Co solute at the Σ13(510)[001] symmetric tilt grain boundary of fcc Cu (sitting substitutionally on Cu positions, solute excess counted as 1.02 solute atoms per nm²) was studied in LDA + Landauer transport (remark: the same calculation in r2SCAN missed its lab check on pure metals' clean boundaries; the functionals differ widely on the added resistance; what a magnetic solute adds depends strongly on the functional; may not be converged), where its specific resistance added to the clean boundary's equals 0.091 fΩ m², its specific resistance equals 0.200 fΩ m², its mean electron reflection probability equals 18.5 % and its Landauer conductance per area equals 0.9236 ×10¹⁵ S/m².